We ran optB88-vdW on NiCoMo<sub>2</sub>Si<sub>2</sub> (R-3m) and found that its calculated band gap E<sub>g</sub> is 0.00 eV.